According to HSE06 hybrid DFT, monoclinic ScGe$_{2}$SbS$_{5}$ [Cm] has a ΔH$_{f}$ of -0.71 eV atom⁻¹.